Calculated properties

* α-cristobalite SiO2(101) with 4.9 single Si-OH groups per nm², reaction O-InEt2* + O3 → O-InEt(OOOEt)* (oxidant's insertion; following O-H* + InEt3 → O-InEt2* + C2H6; the grafted In is bonded to one O and one OH of the surface), 1.63 nm² cell: HSE06-D3(BJ)//r²SCAN+rVV10 (remark: not checked against measurements; an electron probably moves on adsorption; its electronic state is in doubt; one determinant describes ozone poorly; the surface has already gained unpaired spins) ΔE‡ (from the adsorbed state) 0.28 eV
* Ge(100)-2×1 with the dangling bond of every dimer atom saturated by one H, etch step (*Ge)2(*GeH)GeBr + HBr(g) → (*Ge)2GeBr2 + *GeH2 (HBr breaking the Ge-Ge dimer bond), 1.28 nm² cell: HSE06-D3(BJ)//r²SCAN+rVV10 (remark: r2SCAN+rVV10 missed its lab check on barriers) barrier height ΔE‡ above the adsorbed pre-reaction complex 1.38 eV, relative TS energy (separated reactants = 0) 1.08 eV, Ea (reverse) 1.20 eV, effective activation energy Ea,eff (greatest rise from any state to any later state) 1.38 eV
* hydroxylated monoclinic-phase HfO2(-111) slab with 2.3 on-top OH, 2.3 bridging OH and 2.3 H2O per nm², reaction O-H* + Ti(OiPr)4 → O-Ti(OiPr)3* + iPrOH (first ligand exchange), 1.31 nm² cell: HSE06-D3(BJ)//r²SCAN+rVV10 (remark: r2SCAN+rVV10 missed its lab check on barriers; a higher saddle may lie on the way) ΔE‡ (from the adsorbed state) 0.72 eV, saddle-point energy relative to the separated reactants -1.64 eV, reverse activation barrier measured from the adsorbed final state 0.25 eV
* bare β-Si3N4(0001) surface, reaction WF5* → WF4* + F* (further dissociation; following WF6 → WF5* + F*; the grafted W is bonded to three N of the surface), 1.50 nm² cell: r²SCAN+rVV10 (remark: not checked against measurements; the starting surface has a lower form) E_act 0.78 eV, energy barrier of the reverse step 2.74 eV
* Si(100) 2×1 with both atoms of every dimer bearing one Cl, etch step Cl(g) → Cl (on its neighbour Si), with the surface's Si-Si parted (the first reaction of Cl• near the C-Si back bond of (*Si)2CCl2; once the site has reacted with 1 Cl2; C in place of the reacting Si atom), 1.18 nm² cell: rev-vdW-DF2//r²SCAN+rVV10 (remark: r2SCAN+rVV10 missed its lab check on barriers; a lower path may exist; a structure isn't fully relaxed; another bond may react more easily; includes the strain of a crowded layer; its electronic state is in doubt; semilocal DFT tends to lower or remove radicals' barriers; the etchant has already bound at the start; the path was followed in a higher electronic state; the saddle may be that of another motion) barrier height measured from the adsorbed state 0.10 eV, max_(i<j) (Ej − Ei) along the reaction path 0.10 eV
* Si0.5Ge0.5(100) in which every dimer has its Si capped by OH and its Ge by H, on alternate sides of the row, etch step (*GeH)(*Si)2Si(OH) + HBr(g) → (*GeH)(*Si)SiBr(OH) + *SiH (HBr breaking the Si-Si back bond), at a site where one Si atom starts bonded to O at 1.66, Si at 2.35, Si at 2.37, Ge at 2.47 Å, 1.22 nm² cell: RPBE//r²SCAN+rVV10 (remark: r2SCAN+rVV10 missed its lab check on barriers; a lower path may exist; one random arrangement of the alloy; other bonds change too) barrier height measured from the adsorbed state 1.53 eV, transition-state energy vs. reactants at infinite separation 1.45 eV, Eb,rev 1.40 eV